- S3Ta2 (space group #182): r2SCAN shifted to the HSE06 gap RI (long-wavelength limit) 3.94, electronic part of the relative permittivity (εel) 15.5, optical constant n at 589 nm 4.44, optical birefringence (λ → ∞) 0.046, birefringence at a wavelength of 589 nm 0.410, direct absorption onset at α = 1 μm⁻¹ 1.02 eV
- Hf2MoZn (space group #123): r2SCAN meta-GGA enthalpy of formation -0.15 eV per atom
- CaOSZn (space group #36): r2SCAN meta-GGA K0 78 GPa
- RbGd(SO4)2·H2O (space group #14): r2SCAN meta-GGA 1s-projected electron count per H site in the occupied bands 0.3, DOS-weighted average of E − E_VBM over occupied H 1s states -6.86 eV, 3p-projected electron count per S site in the occupied bands 1.2, DOS-weighted average of E − E_VBM over occupied S 3p states -5.94 eV, 2p-projected electron count per O site in the occupied bands 4.9, DOS-weighted average of E − E_VBM over occupied O 2p states -2.77 eV